Calculated properties

- CsSi₈H (space group P2₁/m): HSE06 with independent particles, at long wavelengths long-wavelength birefringence in the independent-particle approximation with HSE06 bands 0.155
- Cs₂CrH₅ (space group P4/mmm): HSE06 with independent particles, at long wavelengths long-wavelength birefringence in the independent-particle approximation with HSE06 bands 0.012, HSE06 independent-particle refractive index in the long-wavelength limit 1.71